{"compound": "clean β-Ga2O3(010) surface", "system": "surface Ga atom (bonded to H and 3 O; 0.1 Å above the adsorbate-free surface's top heavy atom) beside the adsorbed product of the step H2 → H* + H* (H2 dissociates at a bond to H), coverage 0.73 × 10¹⁴ cm⁻²", "method": "PBEsol ΔSCF on r²SCAN+rVV10 geometries", "remark": "its lab check passed, but had no case like this; the surface is metastable, as it has a lower form; the product may have lower forms", "core-level Ga 2p3/2 binding-energy shift (relative to the substrate's own line) [eV]": 0.14}